1. non-crystalline In-Ga oxide of metal composition In:Ga = 1:1, O atom (bonded to 3 In and 1 Ga at 1.88 to 2.36 Å), undefected host, quenched structure no. 3: LAK on r²SCAN geometries (remark: such values missed their lab check; a learned potential made the glass) ¹⁷O quadrupolar coupling constant C_Q -2.03 MHz
2. amorphous InGaZnO4 with a low mass density of 5.53 g cm⁻³, O atom (bonded to 3 In and 1 Ga; 3.32 Å from the defect) at an O vacancy (charge +2; the missing O was bonded to 2 In and 1 Zn; nearest metals In at 2.2 Å, In at 2.4 Å, Zn at 2.6 Å, Zn at 3.7 Å and Zn at 3.7 Å): r²SCAN (remark: such values missed their lab check; a learned potential made the glass) ¹⁷O quadrupolar coupling constant C_Q -2.88 MHz, EFG tensor asymmetry 0.54
3. amorphous In-Zn oxide (In:Zn = 5:1), O atom (bonded to 3 In and 1 Zn; 2.29 Å from the defect) at interstitial H (charge -1; as H on metal; nearest metals In at 1.9 Å, In at 2.0 Å, In at 2.2 Å, In at 3.2 Å and Zn at 3.3 Å): LAK on r²SCAN geometries (remark: such values missed their lab check; a learned potential made the glass; usually not the lowest form at this charge) ¹⁷O quadrupolar coupling constant C_Q 1.52 MHz
4. amorphous In-Ga oxide (In:Ga = 1:5), O atom (bonded to 3 Ga; 2.90 Å from the defect) at an O vacancy (charge +2; the missing O was bonded to 1 In and 2 Ga; nearest metals Ga at 2.0 Å, In at 2.4 Å, Ga at 2.5 Å, Ga at 3.4 Å and Ga at 3.7 Å): HSE06 on r²SCAN geometries (remark: such values missed their lab check; a learned potential made the glass; the structure isn't a minimum in HSE06; includes a lasting rearrangement of the glass) ¹⁷O quadrupolar coupling constant C_Q 5.44 MHz
5. a-In–Ga–Zn–O with cation ratio In:Ga:Zn = 1:2:1, O atom (bonded to 1 In and 2 Ga; to 2 In and 1 Ga without the defect; 1.84 Å from the defect) at an O vacancy holding one H (charge -1; as H on metal; the missing O was bonded to 1 In, 1 Ga and 1 Zn; nearest metals In at 2.0 Å, Zn at 2.1 Å, Ga at 2.6 Å, Ga at 3.2 Å and Zn at 3.5 Å): r²SCAN (remark: such values missed their lab check; a learned potential made the glass; metals trap two of the electrons, and in HSE06 such forms are almost never as stable as charge +1; includes a lasting rearrangement of the glass) ¹⁷O quadrupolar coupling constant C_Q 3.03 MHz, EFG tensor asymmetry 0.50
6. amorphous In-Ga-Zn oxide (In:Ga:Zn = 1:3:6), O atom (bonded to 1 Ga and 3 Zn; 3.07 Å from the defect) at an O vacancy (charge +2; the missing O was bonded to 4 Zn; nearest metals Zn at 2.2 Å, Zn at 2.3 Å, Zn at 2.5 Å, Zn at 2.6 Å and Zn at 2.7 Å): HSE06 on r²SCAN geometries (remark: such values missed their lab check; a learned potential made the glass) ¹⁷O quadrupolar coupling constant C_Q 3.46 MHz
7. amorphous Ga2O3, O atom (bonded to 3 Ga at 1.85 to 2.01 Å) (the higher in coupling of 2 such), undefected host, quenched structure no. 4: r²SCAN (remark: such values missed their lab check; a learned potential made the glass) ¹⁷O quadrupolar coupling constant C_Q 4.38 MHz, EFG tensor asymmetry 0.80
8. non-crystalline In-Zn oxide of metal composition In:Zn = 1:2, O atom (bonded to 2 In and 2 Zn; 3.85 Å from the defect) at an O vacancy holding one H (charge -1; as H on metal; the missing O was bonded to 1 In and 2 Zn; nearest metals Zn at 1.8 Å, Zn at 2.0 Å, In at 2.2 Å, In at 3.2 Å and Zn at 3.3 Å): HSE06 on r²SCAN geometries (remark: such values missed their lab check; a learned potential made the glass; it may ionize in a larger cell; metals trap two of the electrons, and in HSE06 such forms are almost never as stable as charge +1) ¹⁷O quadrupolar coupling constant C_Q -2.97 MHz
9. amorphous In-Ga-Zn oxide (In:Ga:Zn = 2:1:2), O atom (neighbours Ga at 1.85 Å (which has 4 O), Ga at 1.87 Å (4 O), Zn at 2.09 Å (3 O); 3.16 Å from the defect) at an O vacancy (charge 0; the missing O was bonded to 1 In, 1 Ga and 2 Zn; nearest metals Zn at 1.6 Å, Ga at 1.8 Å, Zn at 1.8 Å, In at 2.9 Å and Zn at 3.4 Å): HSE06 on r²SCAN geometries (remark: such values missed their lab check; a learned potential made the glass) ¹⁷O quadrupolar coupling constant C_Q 5.45 MHz, EFG tensor asymmetry 0.16
10. a-In–Ga–Zn–O with cation ratio In:Ga:Zn = 4:2:3, O atom (bonded to 2 In and 2 Zn; 3.50 Å from the defect) at interstitial H (charge +1; as a hydroxyl; nearest metals Zn at 2.2 Å, Zn at 2.6 Å, In at 2.6 Å, In at 2.7 Å and In at 2.8 Å): LAK on r²SCAN geometries (remark: such values missed their lab check; a learned potential made the glass) ¹⁷O quadrupolar coupling constant C_Q 1.36 MHz
11. a-In–Ga–Zn–O with cation ratio In:Ga:Zn = 2:1:1, O atom (bonded to 1 Ga and 2 Zn; to 2 Ga and 2 Zn without the defect; 3.05 Å from the defect) at an O vacancy holding one H (charge -1; as H on metal; the missing O was bonded to 2 In and 2 Zn; nearest metals Zn at 1.5 Å, Zn at 2.1 Å, In at 2.5 Å, In at 2.5 Å and In at 2.9 Å): HSE06 on r²SCAN geometries (remark: such values missed their lab check; a learned potential made the glass; it may ionize in a larger cell; metals trap two of the electrons, and in HSE06 such forms are almost never as stable as charge +1; includes a lasting rearrangement of the glass) ¹⁷O quadrupolar coupling constant C_Q 2.83 MHz
12. a-In–Ga–Zn–O with cation ratio In:Ga:Zn = 1:3:2, O atom (bonded to 2 Ga and 1 Zn at 1.85 to 1.93 Å), undefected host, quenched structure no. 7: HSE06 on r²SCAN geometries (remark: such values missed their lab check; a learned potential made the glass) ¹⁷O quadrupolar coupling constant C_Q 5.61 MHz
13. non-crystalline In-Ga oxide of metal composition In:Ga = 3:1, O atom (bonded to 4 In; 2.80 Å from the defect) at interstitial H (charge -1; as H on metal; nearest metals In at 1.8 Å, In at 2.2 Å, In at 2.5 Å, In at 3.0 Å and In at 3.1 Å): HSE06 on r²SCAN geometries (remark: such values missed their lab check; a learned potential made the glass; usually not the lowest form at this charge) ¹⁷O quadrupolar coupling constant C_Q 4.70 MHz
14. non-crystalline In-Zn oxide of metal composition In:Zn = 1:3, O atom (bonded to 1 In and 3 Zn; 3.06 Å from the defect) at an O vacancy (charge 0; the missing O was bonded to 3 In and 1 Zn; nearest metals In at 2.0 Å, In at 2.0 Å, In at 2.7 Å, Zn at 2.7 Å and Zn at 2.9 Å): LAK on r²SCAN geometries (remark: such values missed their lab check; a learned potential made the glass; it may ionize in a larger cell; the sign means little, as η is near 1) ¹⁷O quadrupolar coupling constant C_Q -3.05 MHz
15. a-In–Ga–Zn–O with cation ratio In:Ga:Zn = 5:1:3, O atom (bonded to 2 In and 1 Ga; 2.54 Å from the defect) at an O vacancy (charge +2; the missing O was bonded to 3 In; nearest metals In at 2.1 Å, In at 2.4 Å, In at 2.5 Å, Ga at 3.1 Å and Zn at 3.5 Å): LAK on r²SCAN geometries (remark: such values missed their lab check; a learned potential made the glass) ¹⁷O quadrupolar coupling constant C_Q 3.19 MHz
16. a-In–Ga–Zn–O with cation ratio In:Ga:Zn = 3:1:1, O atom (bonded to 4 In; 3.12 Å from the defect) at an O vacancy holding two H (charge +2; as one H on metal and a hydroxyl; the missing O was bonded to 1 In and 3 Zn; nearest metals In at 2.0 Å, Zn at 2.1 Å, Zn at 2.3 Å, Zn at 2.8 Å and Zn at 3.1 Å): r²SCAN (remark: such values missed their lab check; a learned potential made the glass) ¹⁷O quadrupolar coupling constant C_Q -2.55 MHz, EFG tensor asymmetry 0.89
17. amorphous In-Ga-Zn oxide (In:Ga:Zn = 1:1:2), O atom (bonded to 2 In, 1 Ga and 1 Zn; 2.25 Å from the defect) at interstitial H (charge +1; as a hydroxyl; nearest metals Ga at 2.3 Å, Zn at 2.4 Å, Zn at 2.5 Å, Zn at 2.6 Å and In at 3.1 Å): HSE06 on r²SCAN geometries (remark: such values missed their lab check; a learned potential made the glass) ¹⁷O quadrupolar coupling constant C_Q 3.02 MHz
18. a-In–Ga–Zn–O with cation ratio In:Ga:Zn = 2:2:1, O atom (bonded to 1 In, 1 Ga and 1 Zn; 3.51 Å from the defect) at interstitial H (charge +1; as a hydroxyl; nearest metals In at 2.3 Å, Ga at 2.6 Å, In at 2.6 Å, In at 2.7 Å and Ga at 2.9 Å): r²SCAN (remark: such values missed their lab check; a learned potential made the glass) ¹⁷O quadrupolar coupling constant C_Q 5.70 MHz, EFG tensor asymmetry 0.07
19. a-In–Ga–Zn–O with cation ratio In:Ga:Zn = 10:1:1, O atom (bonded to 3 In; 3.43 Å from the defect) at an O vacancy holding one H (charge +1; as H on metal; the missing O was bonded to 3 In; nearest metals In at 1.9 Å, In at 2.2 Å, In at 2.8 Å, In at 3.3 Å and In at 3.6 Å): r²SCAN (remark: such values missed their lab check; a learned potential made the glass) ¹⁷O quadrupolar coupling constant C_Q 4.10 MHz, EFG tensor asymmetry 0.46
20. amorphous In-Ga-Zn oxide (In:Ga:Zn = 5:1:6), O atom (bonded to 4 In; 3.90 Å from the defect) at interstitial H (charge -1; as a hydroxyl; nearest metals In at 2.6 Å, In at 2.7 Å, In at 2.7 Å, Zn at 2.8 Å and Ga at 2.9 Å): r²SCAN (remark: such values missed their lab check; a learned potential made the glass; metals trap two of the electrons, and in HSE06 such forms are almost never as stable as charge +1; includes a lasting rearrangement of the glass) ¹⁷O quadrupolar coupling constant C_Q -1.78 MHz, EFG tensor asymmetry 0.30